Compound & Space group & Method & Result \\
\hline
CaMg$_4$Ga$_2$ & #65 & DFT (r2SCAN) & 4s orbital population per Ga atom (occupied states) 1.5; centroid of the occupied Ga 4s PDOS (E$_F$ = 0) -6.26 eV; 4p orbital population per Ga atom (occupied states) 3.4; centroid of the occupied Ga 4p PDOS (E$_F$ = 0) -2.04 eV \\
K$_2$SnO$_2$ & #19 & DFT (r2SCAN) & 3p orbital population per K atom (occupied states) 5.9; DOS-weighted average of E − E$_{VBM}$ over occupied K 3p states -13.47 eV; 5s orbital population per Sn atom (occupied states) 1.3; DOS-weighted average of E − E$_{VBM}$ over occupied Sn 5s states -4.89 eV; 5p orbital population per Sn atom (occupied states) 1.5; DOS-weighted average of E − E$_{VBM}$ over occupied Sn 5p states -2.36 eV \\